compound, case, theory, result
trisilylamine adsorbed on bare Ru(0001), "coverage 0.99 per nm², reacted: split into Si3NH6 (on Ru) and 3 × H (on Ru), 3 Si-H bonds opened", r2SCAN+rVV10, minimum Si-Ru distance between adsorbate Si and surface Ru 2.35 Å; minimum N-Ru distance between adsorbate N and surface Ru 2.20 Å; minimum H-Ru distance between adsorbate H and surface Ru 1.71 Å
"SiClOH/RuSi(110) (CsCl-type, Ru/Si-terminated)", -, rev-vdW-DF2, nearest surface Ru distance from adsorbate Si 2.43 Å; nearest-neighbor distance from adsorbate Si to surface Si 2.91 Å; O-H bond length of the adsorbed species 0.97 Å; O-Si bond length of the adsorbed species 1.66 Å; Si-Cl bond length of the adsorbed species 2.11 Å